Relaxed structures from a DFT study of the reaction O-Ti(OiPr)3* + H2O → O-Ti(OH)(OiPr)2* + iPrOH (co-reactant's ligand exchange; following O-H* + Ti(OiPr)4 → O-Ti(OiPr)3* + iPrOH; the grafted Ti is bonded to two O of the surface) on hydroxylated monoclinic ZrO2(-111), with 4.5 bridging OH per nm²

They can include metastable forms, forms that only their symmetry keeps from distorting, and reference structures, such as a clean host or a free molecule. Many lattices were held, and may come from another functional. Learned potentials proposed many of the starting structures, and made any amorphous part.

A slab (9 C, 32 H, 81 O, 1 Ti and 36 Zr atoms), relaxed in r2SCAN+rVV10 with the first 45 atoms held:
159
Lattice="11.9703 0 0 -4.9808 11.1149 0 0 0 30" pbc="T T F"
H 0.136 2.003 6.001
H 6.455 5.707 6.001
H 0.808 9.414 6
H 7.439 2.711 6.131
H 1.79 6.416 6.131
H -3.862 10.115 6.135
O -0.314 2.757 6.399
O 6.005 6.461 6.4
O 0.357 10.167 6.4
O 7.946 3.331 6.665
O 2.297 7.037 6.664
O -3.355 10.739 6.665
O 10.665 0.424 7.316
O 5.014 4.129 7.315
O -0.636 7.834 7.316
O 4.149 0.677 7.63
O 8.146 0.699 7.563
Zr 9.684 2.355 7.648
O -1.501 4.382 7.631
O 2.496 4.404 7.561
Zr 4.033 6.059 7.648
O -3.155 8.109 7.562
O 4.819 8.087 7.63
Zr -1.617 9.764 7.648
Zr 3.741 2.632 8.046
Zr -1.91 6.337 8.046
Zr 4.411 10.042 8.046
Zr 6.226 0.108 8.101
Zr 0.575 3.813 8.1
Zr 6.894 7.518 8.101
O 1.751 2.014 8.175
O 8.07 5.719 8.178
O 2.42 9.424 8.178
Zr 0.501 0.4 8.405
Zr 6.821 4.106 8.405
Zr 1.17 7.811 8.405
O 5.89 2.14 8.743
O 0.24 5.845 8.743
O 6.559 9.55 8.743
O -0.659 2.231 9.026
O 5.661 5.936 9.027
O 0.01 9.641 9.027
O 8.57 3.07 9.241
O 2.919 6.775 9.241
O -2.731 10.48 9.241
O 3.795 3.008 9.982
O -1.86 6.698 9.994
O 4.469 10.432 9.993
O 6.688 0.186 10.318
O 1.021 3.903 10.31
O 7.354 7.594 10.332
O 0.241 0.316 10.547
O 6.571 4.02 10.544
O 0.915 7.726 10.546
Zr 5.565 2.025 10.84
Zr -0.093 5.735 10.843
Zr 6.217 9.455 10.877
O 4.252 0.467 11.04
O 4.918 7.874 11.027
O -1.407 4.167 11.07
Zr -0.275 2.335 11.17
Zr 6.042 6.038 11.164
Zr 0.394 9.748 11.167
Zr 8.615 3.536 11.288
Zr 2.97 7.263 11.257
Zr -2.681 10.96 11.253
O 9.748 1.732 11.448
O 4.083 5.444 11.393
O -1.568 9.131 11.395
Zr 8.45 0.146 11.606
Zr 2.775 3.874 11.569
Zr -2.88 7.566 11.59
O 1.791 1.876 11.861
O 8.102 5.547 11.922
O 2.456 9.29 11.899
O 7.296 1.985 12.102
O 1.643 5.697 12.107
O -3.995 9.405 12.114
O 4.568 2.968 12.408
O -1.096 6.616 12.442
O 5.212 10.299 12.472
O -0.209 2.804 13.204
O 6.089 6.488 13.195
O 0.414 10.15 13.19
O 3.313 7.331 13.388
O -2.317 11.065 13.392
O 8.918 3.621 13.534
O 8.148 0.065 13.729
O 2.451 3.745 13.67
O -3.224 7.451 13.69
Zr 1.536 1.758 14.008
Zr 2.164 9.187 14.029
Zr 7.824 5.477 14.06
O 0.239 0.172 14.244
Zr 2.147 5.788 14.321
Zr -3.571 9.487 14.325
Zr 7.653 2.019 14.372
Zr 4.556 3.236 14.361
Zr -1.063 6.994 14.377
O 0.943 7.588 14.355
O 5.682 1.42 14.513
Zr 5.26 10.671 14.506
O 6.592 3.85 14.574
Zr -1.222 3.654 14.791
O 0.196 5.206 14.819
O 4.179 5.213 14.796
Zr 4.959 7.248 14.766
O -1.488 8.923 14.813
O 6.474 8.884 14.784
Zr -0.707 10.948 14.775
O 9.806 1.665 15.023
O -2.328 5.482 15.098
O 3.969 9.117 15.063
O 3.294 1.775 15.158
O 0.507 2.555 15.71
O 6.661 6.316 15.787
O 1.09 10.095 15.756
O -2.704 10.554 16.022
O 3.018 6.812 16.056
H 1.608 10.812 16.165
H 6.389 5.526 16.273
H 1.813 0.201 16.391
O 7.667 1.564 16.426
H 0.995 3.011 16.399
H 2.549 7.565 16.436
O 5.24 10.952 16.755
O 10.108 3.372 16.906
Ti 9.337 1.553 17
H 5.781 9.02 17.08
H -0.924 6.005 17.188
H 8.566 5.611 17.364
H 3.326 9.337 17.524
C 5.406 9.857 17.683
H 0.221 4.803 17.806
C -0.749 5.276 17.981
C -1.87 4.256 18.051
H 7.947 4.156 18.18
C 8.738 4.913 18.187
H -4.552 10.429 18.207
C 4.078 9.467 18.305
C 6.468 10.219 18.704
O 9.144 1.584 18.804
H 10.283 3.615 18.92
H -0.696 5.816 18.931
H 4.181 8.524 18.851
H 6.557 2.012 18.952
H 3.734 10.237 18.997
H 8.676 5.466 19.129
H 6.159 11.096 19.278
H 6.622 9.385 19.395
H 6.853 0.419 19.66
C 6.971 1.495 19.821
C 8.439 1.849 19.997
H 8.517 2.932 20.189
H 6.4 1.777 20.709
H 9.021 0.032 21.021
C 9.087 1.115 21.16
H 10.141 1.387 21.248
H 8.585 1.372 22.097

A slab (9 C, 34 H, 82 O, 1 Ti and 36 Zr atoms), relaxed in r2SCAN+rVV10 with the first 45 atoms held:
162
Lattice="11.9703 0 0 -4.9808 11.1149 0 0 0 30" pbc="T T F"
H 0.136 2.003 6.001
H 6.455 5.707 6.001
H 0.808 9.414 6
H 7.439 2.711 6.131
H 1.79 6.416 6.131
H -3.862 10.115 6.135
O -0.314 2.757 6.399
O 6.005 6.461 6.4
O 0.357 10.167 6.4
O 7.946 3.331 6.665
O 2.297 7.037 6.664
O -3.355 10.739 6.665
O 10.665 0.424 7.316
O 5.014 4.129 7.315
O -0.636 7.834 7.316
O 4.149 0.677 7.63
O 8.146 0.699 7.563
Zr 9.684 2.355 7.648
O -1.501 4.382 7.631
O 2.496 4.404 7.561
Zr 4.033 6.059 7.648
O -3.155 8.109 7.562
O 4.819 8.087 7.63
Zr -1.617 9.764 7.648
Zr 3.741 2.632 8.046
Zr -1.91 6.337 8.046
Zr 4.411 10.042 8.046
Zr 6.226 0.108 8.101
Zr 0.575 3.813 8.1
Zr 6.894 7.518 8.101
O 1.751 2.014 8.175
O 8.07 5.719 8.178
O 2.42 9.424 8.178
Zr 0.501 0.4 8.405
Zr 6.821 4.106 8.405
Zr 1.17 7.811 8.405
O 5.89 2.14 8.743
O 0.24 5.845 8.743
O 6.559 9.55 8.743
O -0.659 2.231 9.026
O 5.661 5.936 9.027
O 0.01 9.641 9.027
O 8.57 3.07 9.241
O 2.919 6.775 9.241
O -2.731 10.48 9.241
O 3.795 3.004 9.983
O -1.862 6.699 9.991
O 4.468 10.431 9.993
O 6.689 0.189 10.321
O 1.021 3.9 10.309
O 7.352 7.593 10.33
O 0.241 0.317 10.547
O 6.572 4.019 10.544
O 0.914 7.727 10.545
Zr 5.565 2.026 10.842
Zr -0.093 5.735 10.842
Zr 6.217 9.452 10.872
O 4.251 0.468 11.04
O 4.917 7.873 11.03
O -1.407 4.167 11.072
Zr -0.271 2.335 11.171
Zr 6.041 6.036 11.164
Zr 0.392 9.749 11.165
Zr 8.618 3.536 11.289
Zr 2.968 7.259 11.257
Zr -2.684 10.965 11.258
O 9.749 1.732 11.449
O 4.084 5.44 11.39
O -1.57 9.135 11.398
Zr 8.449 0.147 11.606
Zr 2.774 3.87 11.572
Zr -2.881 7.569 11.586
O 1.79 1.877 11.868
O 8.104 5.545 11.924
O 2.456 9.289 11.9
O 7.296 1.987 12.112
O 1.642 5.694 12.104
O -3.998 9.407 12.113
O 4.574 2.965 12.414
O -1.097 6.628 12.433
O 5.214 10.3 12.466
O -0.202 2.81 13.201
O 6.089 6.479 13.194
O 0.414 10.158 13.188
O 3.307 7.318 13.384
O -2.326 11.068 13.399
O 8.921 3.614 13.541
O 8.15 0.068 13.73
O 2.459 3.746 13.668
O -3.224 7.455 13.685
Zr 1.53 1.771 14.032
Zr 2.161 9.184 14.025
Zr 7.827 5.476 14.062
O 0.244 0.167 14.267
Zr 2.146 5.785 14.326
Zr -3.567 9.488 14.326
Zr 7.658 2.02 14.374
Zr 4.559 3.235 14.367
Zr -1.068 7.001 14.367
O 0.943 7.595 14.367
O 5.7 1.421 14.537
Zr 5.267 10.654 14.492
O 6.598 3.847 14.585
Zr -1.202 3.671 14.786
O 0.18 5.227 14.751
O 4.184 5.209 14.8
Zr 4.958 7.238 14.762
O -1.491 8.931 14.816
O 6.474 8.875 14.777
Zr -0.706 10.948 14.773
O 9.812 1.647 15.033
O 3.967 9.11 15.039
O -2.331 5.495 15.097
O 3.308 1.761 15.151
O 0.521 2.638 15.68
O 6.662 6.314 15.788
O 1.09 10.093 15.758
O -2.699 10.552 16.043
O 3.026 6.815 16.053
H 1.601 10.815 16.163
H 6.39 5.523 16.271
H 1.829 0.214 16.393
H 2.559 7.57 16.431
O 7.69 1.57 16.478
H 0.523 2.414 16.629
O 5.218 10.893 16.749
O 10.108 3.378 16.873
Ti 9.367 1.536 16.966
H 5.503 8.894 16.972
H -0.91 6.052 17.147
H 8.586 5.622 17.364
H 3.117 9.48 17.482
H 0.252 4.797 17.637
C 5.249 9.742 17.618
C -0.691 5.285 17.893
C -1.821 4.279 18.005
H 7.324 10.028 18.125
H 8.003 4.184 18.234
C 8.796 4.938 18.189
C 3.895 9.49 18.249
O 0.342 1.919 18.434
H 0.777 1.086 18.644
C 6.367 9.869 18.634
H -0.58 1.787 18.731
O 9.441 1.559 18.823
H 3.891 8.522 18.759
H -1.606 3.653 18.877
H -0.567 5.785 18.858
H 6.855 2.107 19.024
H 3.657 10.267 18.977
H 8.78 5.508 19.124
H 6.447 8.942 19.209
H 6.168 10.686 19.334
H 7.082 0.513 19.752
C 7.268 1.582 19.888
C 8.755 1.859 20.029
H 8.888 2.936 20.224
H 6.738 1.911 20.786
H 9.261 0.012 21.036
C 9.385 1.089 21.179
H 10.455 1.308 21.25
H 8.916 1.366 22.126

A slab (9 C, 34 H, 82 O, 1 Ti and 36 Zr atoms), relaxed in r2SCAN+rVV10 with the first 45 atoms held:
162
Lattice="11.9703 0 0 -4.9808 11.1149 0 0 0 30" pbc="T T F"
H 0.136 2.003 6.001
H 6.455 5.707 6.001
H 0.808 9.414 6
H 7.439 2.711 6.131
H 1.79 6.416 6.131
H -3.862 10.115 6.135
O -0.314 2.757 6.399
O 6.005 6.461 6.4
O 0.357 10.167 6.4
O 7.946 3.331 6.665
O 2.297 7.037 6.664
O -3.355 10.739 6.665
O 10.665 0.424 7.316
O 5.014 4.129 7.315
O -0.636 7.834 7.316
O 4.149 0.677 7.63
O 8.146 0.699 7.563
Zr 9.684 2.355 7.648
O -1.501 4.382 7.631
O 2.496 4.404 7.561
Zr 4.033 6.059 7.648
O -3.155 8.109 7.562
O 4.819 8.087 7.63
Zr -1.617 9.764 7.648
Zr 3.741 2.632 8.046
Zr -1.91 6.337 8.046
Zr 4.411 10.042 8.046
Zr 6.226 0.108 8.101
Zr 0.575 3.813 8.1
Zr 6.894 7.518 8.101
O 1.751 2.014 8.175
O 8.07 5.719 8.178
O 2.42 9.424 8.178
Zr 0.501 0.4 8.405
Zr 6.821 4.106 8.405
Zr 1.17 7.811 8.405
O 5.89 2.14 8.743
O 0.24 5.845 8.743
O 6.559 9.55 8.743
O -0.659 2.231 9.026
O 5.661 5.936 9.027
O 0.01 9.641 9.027
O 8.57 3.07 9.241
O 2.919 6.775 9.241
O -2.731 10.48 9.241
O 3.794 3.005 9.983
O -1.863 6.701 9.988
O 4.465 10.433 9.995
O 6.689 0.185 10.319
O 1.021 3.896 10.305
O 7.351 7.592 10.33
O 0.242 0.318 10.544
O 6.572 4.019 10.543
O 0.917 7.73 10.545
Zr 5.57 2.024 10.843
Zr -0.094 5.732 10.838
Zr 6.216 9.452 10.868
O 4.25 0.47 11.036
O 4.918 7.871 11.031
O -1.408 4.167 11.077
Zr -0.268 2.335 11.169
Zr 6.041 6.031 11.161
Zr 0.391 9.752 11.163
Zr 8.615 3.525 11.294
Zr 2.968 7.257 11.255
Zr -2.684 10.971 11.259
O 9.753 1.729 11.447
O 4.085 5.436 11.387
O -1.571 9.14 11.4
Zr 8.446 0.157 11.616
Zr 2.773 3.866 11.57
Zr -2.883 7.575 11.582
O 1.788 1.878 11.876
O 8.111 5.535 11.929
O 2.458 9.294 11.904
O 7.298 1.984 12.101
O 1.639 5.688 12.095
O -4.001 9.416 12.113
O 4.574 2.959 12.415
O -1.095 6.638 12.42
O 5.219 10.301 12.466
O -0.2 2.813 13.195
O 6.094 6.472 13.19
O 0.415 10.177 13.185
O 3.304 7.296 13.372
O -2.333 11.073 13.404
O 8.93 3.595 13.574
O 2.458 3.75 13.671
O -3.224 7.469 13.673
O 8.171 0.085 13.752
Zr 2.155 9.189 14.017
Zr 1.516 1.782 14.051
Zr 7.833 5.471 14.061
O 0.251 0.165 14.317
Zr 2.153 5.786 14.32
Zr -1.065 7.023 14.348
Zr -3.553 9.494 14.329
Zr 4.562 3.235 14.366
O 0.949 7.605 14.366
Zr 7.661 2.016 14.458
Zr 5.276 10.605 14.487
O 5.708 1.427 14.57
O 6.599 3.85 14.589
O 0.182 5.247 14.731
Zr -1.186 3.716 14.773
O 4.191 5.204 14.801
Zr 4.961 7.217 14.753
O -1.486 8.944 14.805
O 6.481 8.862 14.779
Zr -0.709 10.958 14.778
O 3.964 9.071 14.995
O 9.923 1.615 15.057
O 3.308 1.766 15.149
O -2.323 5.535 15.073
O 0.52 2.687 15.701
O 6.668 6.311 15.785
O 1.096 10.1 15.758
O 3.022 6.802 16.054
O -2.665 10.55 16.053
H 1.613 10.821 16.157
H 6.405 5.517 16.268
H 1.885 0.209 16.436
H 2.552 7.559 16.423
O 7.812 1.597 16.481
H 0.284 2.3 16.58
O 5.049 10.754 16.749
O 9.974 3.486 16.796
Ti 9.583 1.532 16.886
H 5.242 8.746 16.978
H -0.892 6.08 17.161
H 8.581 5.783 17.356
H 2.883 9.457 17.477
H 0.194 4.752 17.629
C 5.029 9.614 17.614
C -0.723 5.284 17.89
O -0.633 1.65 17.952
C -1.905 4.334 17.956
H -0.248 0.78 18.09
H 7.915 4.341 18.147
C 8.745 5.056 18.154
C 3.661 9.431 18.243
H 7.116 9.816 18.161
H 6.56 2.157 18.495
C 6.144 9.673 18.645
H 10.252 3.67 18.809
H 3.611 8.468 18.76
H -0.586 5.754 18.868
O 9.051 1.542 19.013
H 3.461 10.227 18.963
H 8.741 5.585 19.113
H 6.185 8.722 19.185
H 6.563 0.606 19.337
H 9.981 1.681 19.289
H 5.973 10.465 19.381
C 6.706 1.682 19.466
C 8.086 1.973 20.007
H 8.214 3.056 20.135
H 5.954 2.05 20.169
H 8.261 0.183 21.196
C 8.377 1.264 21.314
H 9.395 1.47 21.659
H 7.685 1.602 22.089

A slab (9 C, 34 H, 82 O, 1 Ti and 36 Zr atoms), relaxed in r2SCAN+rVV10 with the first 45 atoms held:
162
Lattice="11.9703 0 0 -4.9808 11.1149 0 0 0 30" pbc="T T F"
H 0.136 2.003 6.001
H 6.455 5.707 6.001
H 0.808 9.414 6
H 7.439 2.711 6.131
H 1.79 6.416 6.131
H -3.862 10.115 6.135
O -0.314 2.757 6.399
O 6.005 6.461 6.4
O 0.357 10.167 6.4
O 7.946 3.331 6.665
O 2.297 7.037 6.664
O -3.355 10.739 6.665
O 10.665 0.424 7.316
O 5.014 4.129 7.315
O -0.636 7.834 7.316
O 4.149 0.677 7.63
O 8.146 0.699 7.563
Zr 9.684 2.355 7.648
O -1.501 4.382 7.631
O 2.496 4.404 7.561
Zr 4.033 6.059 7.648
O -3.155 8.109 7.562
O 4.819 8.087 7.63
Zr -1.617 9.764 7.648
Zr 3.741 2.632 8.046
Zr -1.91 6.337 8.046
Zr 4.411 10.042 8.046
Zr 6.226 0.108 8.101
Zr 0.575 3.813 8.1
Zr 6.894 7.518 8.101
O 1.751 2.014 8.175
O 8.07 5.719 8.178
O 2.42 9.424 8.178
Zr 0.501 0.4 8.405
Zr 6.821 4.106 8.405
Zr 1.17 7.811 8.405
O 5.89 2.14 8.743
O 0.24 5.845 8.743
O 6.559 9.55 8.743
O -0.659 2.231 9.026
O 5.661 5.936 9.027
O 0.01 9.641 9.027
O 8.57 3.07 9.241
O 2.919 6.775 9.241
O -2.731 10.48 9.241
O 3.794 3.007 9.98
O -1.865 6.694 9.994
O 4.468 10.429 9.999
O 6.688 0.182 10.317
O 1.02 3.899 10.308
O 7.355 7.596 10.337
O 0.244 0.316 10.547
O 6.57 4.02 10.542
O 0.916 7.728 10.545
Zr 5.57 2.021 10.84
Zr -0.097 5.733 10.84
Zr 6.214 9.46 10.885
O 4.251 0.466 11.041
O 4.919 7.876 11.033
O -1.406 4.165 11.082
Zr -0.276 2.336 11.171
Zr 6.044 6.037 11.162
Zr 0.396 9.748 11.163
Zr -2.679 10.954 11.25
Zr 8.611 3.527 11.289
Zr 2.97 7.263 11.253
O 9.75 1.731 11.436
O 4.085 5.441 11.387
O -1.571 9.129 11.389
Zr 8.453 0.152 11.618
Zr 2.777 3.874 11.564
Zr -2.882 7.567 11.595
O 1.794 1.873 11.86
O 8.104 5.537 11.929
O 2.461 9.293 11.9
O 7.299 1.982 12.092
O 1.64 5.692 12.1
O -3.999 9.411 12.13
O 4.567 2.964 12.405
O -1.094 6.621 12.439
O 5.233 10.321 12.49
O -0.214 2.775 13.211
O 6.092 6.486 13.191
O 0.411 10.152 13.183
O 3.306 7.311 13.372
O -2.331 11.061 13.396
O 8.927 3.597 13.553
O 8.158 0.074 13.743
O 2.446 3.742 13.669
O -3.228 7.452 13.69
Zr 1.539 1.754 13.987
Zr 2.158 9.183 14.018
Zr 7.821 5.471 14.062
Zr 2.149 5.788 14.307
Zr -3.56 9.486 14.344
O 0.261 0.187 14.372
Zr 7.67 2.008 14.43
Zr 4.566 3.23 14.356
Zr -1.061 6.991 14.372
O 0.945 7.585 14.359
O 5.691 1.419 14.524
Zr 5.259 10.658 14.54
O 6.596 3.846 14.573
Zr -1.25 3.653 14.795
O 0.196 5.196 14.812
O 4.181 5.205 14.785
Zr 4.961 7.236 14.757
O -1.486 8.918 14.802
O 6.481 8.881 14.805
Zr -0.701 10.948 14.777
O 3.963 9.087 15.005
O 9.887 1.636 15.082
O 3.296 1.771 15.145
O -2.329 5.491 15.083
O 0.595 2.666 15.746
O 1.096 10.103 15.749
O 6.663 6.311 15.781
O 3.023 6.799 16.049
H 1.142 3.372 16.107
O -2.629 10.546 16.05
H 1.612 10.829 16.146
H 6.404 5.527 16.282
H 1.939 0.23 16.401
O 7.713 1.557 16.423
H 2.558 7.551 16.437
O 5.005 10.779 16.784
O 9.999 3.423 16.867
H 5.225 8.775 17.048
Ti 9.39 1.523 17.088
H 0.091 1.933 17.061
H -0.863 5.967 17.192
H 8.58 5.732 17.375
H 2.826 9.43 17.431
C 4.961 9.645 17.663
O -0.381 1.565 17.86
H 0.186 4.699 17.859
H -0.084 0.654 17.955
C 10.037 4.277 18.033
C -0.757 5.234 17.995
H 7.884 4.282 18.131
C 8.71 5 18.174
C 3.57 9.442 18.231
H 7.019 9.823 18.317
H 6.379 2.152 18.636
O 8.944 1.58 18.836
H 3.519 8.493 18.773
C 6.014 9.76 18.752
H 10.184 3.608 18.889
H -0.702 5.777 18.943
H 3.318 10.252 18.918
H 8.662 5.522 19.135
H 6.486 0.552 19.376
H 5.996 8.863 19.378
H 5.824 10.626 19.393
C 6.646 1.62 19.552
C 8.097 1.887 19.919
H 8.217 2.964 20.125
H 5.984 1.941 20.361
H 8.429 0.04 20.995
C 8.547 1.116 21.151
H 9.598 1.322 21.367
H 7.95 1.404 22.02

A slab (9 C, 34 H, 82 O, 1 Ti and 36 Zr atoms), relaxed in r2SCAN+rVV10 with the first 45 atoms held:
162
Lattice="11.9703 0 0 -4.9808 11.1149 0 0 0 30" pbc="T T F"
H 0.136 2.003 6.001
H 6.455 5.707 6.001
H 0.808 9.414 6
H 7.439 2.711 6.131
H 1.79 6.416 6.131
H -3.862 10.115 6.135
O -0.314 2.757 6.399
O 6.005 6.461 6.4
O 0.357 10.167 6.4
O 7.946 3.331 6.665
O 2.297 7.037 6.664
O -3.355 10.739 6.665
O 10.665 0.424 7.316
O 5.014 4.129 7.315
O -0.636 7.834 7.316
O 4.149 0.677 7.63
O 8.146 0.699 7.563
Zr 9.684 2.355 7.648
O -1.501 4.382 7.631
O 2.496 4.404 7.561
Zr 4.033 6.059 7.648
O -3.155 8.109 7.562
O 4.819 8.087 7.63
Zr -1.617 9.764 7.648
Zr 3.741 2.632 8.046
Zr -1.91 6.337 8.046
Zr 4.411 10.042 8.046
Zr 6.226 0.108 8.101
Zr 0.575 3.813 8.1
Zr 6.894 7.518 8.101
O 1.751 2.014 8.175
O 8.07 5.719 8.178
O 2.42 9.424 8.178
Zr 0.501 0.4 8.405
Zr 6.821 4.106 8.405
Zr 1.17 7.811 8.405
O 5.89 2.14 8.743
O 0.24 5.845 8.743
O 6.559 9.55 8.743
O -0.659 2.231 9.026
O 5.661 5.936 9.027
O 0.01 9.641 9.027
O 8.57 3.07 9.241
O 2.919 6.775 9.241
O -2.731 10.48 9.241
O 3.795 3.005 9.983
O -1.861 6.7 9.991
O 4.468 10.431 9.993
O 6.689 0.188 10.321
O 1.021 3.9 10.309
O 7.352 7.593 10.33
O 0.241 0.316 10.546
O 6.572 4.019 10.545
O 0.915 7.727 10.545
Zr 5.565 2.026 10.842
Zr -0.092 5.735 10.842
Zr 6.217 9.452 10.872
O 4.251 0.468 11.04
O 4.917 7.873 11.03
O -1.407 4.167 11.072
Zr -0.271 2.335 11.17
Zr 6.041 6.035 11.163
Zr 0.392 9.749 11.165
Zr 8.618 3.535 11.289
Zr 2.968 7.259 11.257
Zr -2.684 10.965 11.257
O 9.748 1.731 11.449
O 4.084 5.44 11.39
O -1.569 9.135 11.398
Zr 8.449 0.147 11.607
Zr 2.774 3.87 11.572
Zr -2.881 7.569 11.586
O 1.79 1.876 11.868
O 8.104 5.545 11.923
O 2.456 9.289 11.9
O 7.296 1.986 12.112
O 1.642 5.694 12.103
O -3.998 9.407 12.112
O 4.574 2.964 12.414
O -1.097 6.628 12.432
O 5.213 10.3 12.466
O -0.202 2.809 13.2
O 6.089 6.48 13.194
O 0.415 10.16 13.188
O 3.307 7.318 13.385
O -2.327 11.067 13.399
O 8.921 3.615 13.54
O 8.15 0.068 13.732
O 2.459 3.746 13.668
O -3.224 7.454 13.685
Zr 1.53 1.769 14.031
Zr 2.16 9.184 14.025
Zr 7.827 5.475 14.06
O 0.242 0.167 14.265
Zr 2.145 5.785 14.326
Zr -3.569 9.487 14.326
Zr 7.657 2.02 14.375
Zr 4.558 3.234 14.367
Zr -1.069 7 14.367
O 0.943 7.595 14.364
O 5.7 1.421 14.538
Zr 5.265 10.654 14.492
O 6.598 3.847 14.583
Zr -1.202 3.67 14.785
O 0.179 5.227 14.75
O 4.184 5.208 14.801
Zr 4.957 7.238 14.761
O -1.491 8.932 14.816
O 6.473 8.875 14.776
Zr -0.707 10.947 14.773
O 9.811 1.648 15.031
O 3.966 9.109 15.043
O -2.332 5.494 15.096
O 3.307 1.761 15.151
O 0.523 2.638 15.677
O 6.66 6.314 15.788
O 1.091 10.093 15.759
O -2.708 10.548 16.043
O 3.023 6.814 16.054
H 1.601 10.816 16.163
H 6.385 5.519 16.263
H 1.811 0.205 16.394
H 2.554 7.569 16.431
O 7.693 1.577 16.48
H 0.526 2.42 16.627
O 5.22 10.898 16.748
O 10.113 3.38 16.874
Ti 9.37 1.54 16.967
H 5.53 8.904 16.974
H -0.917 6.063 17.144
H 8.586 5.62 17.363
H 3.137 9.474 17.496
H 0.254 4.81 17.622
C 5.269 9.75 17.619
C -0.689 5.294 17.886
C -1.815 4.284 18.004
H 7.341 10.068 18.118
H 8.01 4.183 18.237
C 8.8 4.94 18.189
C 3.92 9.483 18.258
O 0.352 1.955 18.441
C 6.39 9.895 18.631
H 0.82 1.147 18.674
H -0.565 1.795 18.738
O 9.443 1.56 18.823
H 3.927 8.509 18.756
H -1.596 3.661 18.877
H -0.559 5.791 18.852
H 6.858 2.094 19.014
H 3.682 10.251 18.995
H 8.783 5.511 19.123
H 6.486 8.969 19.206
H 6.181 10.708 19.331
H 7.093 0.506 19.754
C 7.271 1.577 19.885
C 8.756 1.866 20.026
H 8.882 2.944 20.214
H 6.734 1.908 20.779
H 9.281 0.029 21.044
C 9.391 1.109 21.181
H 10.456 1.342 21.257
H 8.913 1.384 22.126

A slab (9 C, 34 H, 82 O, 1 Ti and 36 Zr atoms), relaxed in r2SCAN+rVV10 with the first 45 atoms held:
162
Lattice="11.9703 0 0 -4.9808 11.1149 0 0 0 30" pbc="T T F"
H 0.136 2.003 6.001
H 6.455 5.707 6.001
H 0.808 9.414 6
H 7.439 2.71 6.131
H 1.79 6.416 6.131
H -3.862 10.115 6.135
O -0.314 2.757 6.399
O 6.005 6.461 6.4
O 0.357 10.167 6.4
O 7.946 3.331 6.665
O 2.297 7.037 6.664
O -3.355 10.739 6.665
O 10.665 0.424 7.316
O 5.014 4.129 7.315
O -0.636 7.834 7.316
O 4.15 0.677 7.63
O 8.146 0.699 7.563
Zr 9.684 2.355 7.648
O -1.501 4.382 7.631
O 2.496 4.404 7.561
Zr 4.033 6.059 7.648
O -3.154 8.109 7.562
O 4.819 8.087 7.63
Zr -1.617 9.764 7.648
Zr 3.741 2.632 8.046
Zr -1.91 6.337 8.046
Zr 4.411 10.042 8.046
Zr 6.226 0.108 8.101
Zr 0.575 3.813 8.1
Zr 6.894 7.518 8.101
O 1.75 2.014 8.175
O 8.07 5.719 8.178
O 2.42 9.424 8.178
Zr 0.501 0.4 8.405
Zr 6.821 4.106 8.405
Zr 1.17 7.811 8.405
O 5.89 2.14 8.743
O 0.24 5.845 8.743
O 6.559 9.55 8.743
O -0.659 2.231 9.026
O 5.661 5.936 9.027
O 0.01 9.641 9.027
O 8.57 3.07 9.241
O 2.919 6.775 9.241
O -2.731 10.48 9.24
O 3.794 3.007 9.981
O -1.861 6.7 9.993
O 4.469 10.431 9.993
O 6.687 0.184 10.318
O 1.02 3.902 10.309
O 7.353 7.595 10.332
O 0.24 0.315 10.546
O 6.571 4.02 10.545
O 0.914 7.725 10.545
Zr 5.565 2.024 10.84
Zr -0.093 5.734 10.843
Zr 6.216 9.454 10.877
O 4.251 0.467 11.042
O 4.917 7.873 11.029
O -1.408 4.167 11.072
Zr -0.276 2.335 11.169
Zr 6.042 6.038 11.166
Zr 0.394 9.746 11.164
Zr 8.615 3.537 11.29
Zr 2.969 7.26 11.258
Zr -2.682 10.963 11.255
O 9.747 1.731 11.449
O 4.084 5.442 11.393
O -1.569 9.135 11.398
Zr 8.449 0.145 11.605
Zr 2.774 3.872 11.569
Zr -2.88 7.567 11.589
O 1.786 1.877 11.86
O 8.102 5.547 11.924
O 2.455 9.287 11.899
O 7.295 1.984 12.1
O 1.643 5.695 12.107
O -3.993 9.407 12.114
O 4.569 2.966 12.408
O -1.097 6.624 12.437
O 5.21 10.298 12.471
O -0.209 2.803 13.204
O 6.09 6.486 13.198
O 0.415 10.147 13.189
O 3.309 7.326 13.39
O -2.316 11.083 13.403
O 8.915 3.621 13.538
O 8.142 0.061 13.725
O 2.46 3.738 13.667
O -3.223 7.45 13.691
Zr 1.521 1.765 14.012
Zr 2.167 9.181 14.029
Zr 7.825 5.475 14.066
O 0.237 0.164 14.239
Zr 2.142 5.784 14.329
Zr -3.575 9.484 14.328
Zr 7.65 2.017 14.369
Zr 4.557 3.24 14.36
Zr -1.066 6.992 14.373
O 0.943 7.591 14.368
O 5.672 1.416 14.504
Zr 5.255 10.671 14.503
O 6.587 3.847 14.57
Zr -1.217 3.654 14.8
O 0.18 5.219 14.766
O 4.182 5.211 14.796
Zr 4.958 7.244 14.769
O -1.486 8.929 14.81
O 6.473 8.881 14.788
Zr -0.701 10.935 14.767
O 9.787 1.657 15.022
O -2.331 5.483 15.111
O 3.97 9.117 15.064
O 3.294 1.777 15.21
O 0.507 2.61 15.657
O 6.664 6.315 15.791
O 1.093 10.097 15.758
O -2.729 10.531 16.041
O 3.024 6.813 16.053
H 1.61 10.82 16.157
H 6.399 5.532 16.292
H 1.755 0.147 16.431
O 7.649 1.566 16.423
H 2.555 7.565 16.436
H 0.797 2.525 16.578
O 5.239 10.954 16.758
H 2.791 1.975 16.886
O 10.129 3.343 16.911
Ti 9.32 1.546 16.999
H 5.781 9.022 17.08
H -0.751 5.913 17.181
H 8.709 5.643 17.392
H 3.322 9.348 17.532
O 2.258 2.106 17.705
C 5.407 9.858 17.684
H 0.331 4.641 17.778
C -0.604 5.173 17.971
C -1.782 4.221 18.061
H 8.036 4.23 18.234
C 8.865 4.947 18.219
H -4.552 10.429 18.206
H 2.558 1.436 18.327
C 4.081 9.466 18.31
C 6.469 10.219 18.705
O 9.129 1.582 18.802
H 4.182 8.516 18.843
H 10.351 3.566 18.924
H -0.503 5.708 18.919
H 6.546 1.994 19.004
H 3.744 10.229 19.013
H 8.85 5.509 19.158
H 6.161 11.097 19.279
H 6.624 9.385 19.396
H 6.872 0.421 19.747
C 6.985 1.502 19.876
C 8.454 1.871 20.006
H 8.528 2.958 20.17
H 6.435 1.805 20.771
H 9.081 0.084 21.056
C 9.138 1.17 21.17
H 10.191 1.456 21.226
H 8.656 1.443 22.113
